DFT results

SevenNet-0 (machine-learned potential) predicts that Ge_Sn in Ag7Sn [Fm-3m, #225] (1 out of 4) has a substitution energy E_sub of 0.32 eV.
rVV10 gives a two-dimensional crystal of ZrPtSSe3 [Pm, #6] (2L) (remark: doubtful) a VBM depth below vacuum of 5.44 eV.